Calculated properties

Calculations on a Ga atom (bonded to 5 O at 1.81 to 2.11 Å) in a-InGaO (In:Ga = 1:1) (pristine structure from quench run 4) with r²SCAN (remark: such values missed their lab check; a learned potential made the glass) yield a C_Q (e²qQ/h) of ⁷¹Ga of -19.0 MHz and an electric field gradient asymmetry parameter of 0.70. With r²SCAN with semicore states, we obtain for a Ga atom (bonded to 4 O at 1.85 to 1.88 Å) in low-density amorphous InGaZnO₄ (5.24 g/cm³) (pristine structure from quench run 1) (remark: such values missed their lab check; a learned potential made the glass) a C_Q (e²qQ/h) of ⁷¹Ga of 5.1 MHz. With LAK on r²SCAN geometries, we obtain for a Ga atom (bonded to 4 O; 3.56 Å from the defect) at an O vacancy (charge +2; the missing O was bonded to 1 In, 1 Ga and 2 Zn; nearest metals Zn at 1.9 Å, In at 2.4 Å, Zn at 2.8 Å, Ga at 2.8 Å and Ga at 3.6 Å) in amorphous indium gallium zinc oxide with an atomic ratio of In:Ga:Zn = 2:1:1 (remark: such values missed their lab check; a learned potential made the glass; includes a lasting rearrangement of the glass) a C_Q (e²qQ/h) of ⁷¹Ga of -13.8 MHz. With r²SCAN, we obtain for a Ga atom (bonded to 5 O; 3.46 Å from the defect) at an O vacancy holding two H (charge 0; as two H on metals; the missing O was bonded to 2 Ga and 2 Zn; nearest metals Zn at 1.8 Å, Ga at 2.0 Å, Ga at 2.1 Å, Zn at 2.3 Å and Ga at 3.3 Å) in amorphous Ga-Zn oxide (Ga:Zn = 5:1) (remark: such values missed their lab check; a learned potential made the glass) a C_Q (e²qQ/h) of ⁷¹Ga of -30.5 MHz and an electric field gradient asymmetry parameter of 0.66.